Computed values

| crystal | space group | functional | result |
|---|---|---|---|
| GaTaO4 | No. 216 | r²SCAN+D3(BJ) | ΔE_f -2.50 eV/atom |
| HfPdNi | No. 107 | PBEsol | calculated E_g 0.00 eV |